Q: What does BEEF-vdW, on RPBE's structures give for a (110)-oriented surface of Ni4Zr2HfSb4 in I-42m (slab: large)?
A: The E_ads(C) from BEEF-vdW is 2.04 eV.